crystal & functional & smallest bond length between N of the adsorbate and Sc of the surface [Å] & C-N bond length of the adsorbed species [Å] \\
\hline
HN(CH$_{3}$)$_{2}$ on (010)-oriented ScSi with a mixed Sc/Si terminating layer (crystal axes chosen so that c < a < b) & rev-vdW-DF2 & 2.36 & 1.47 \\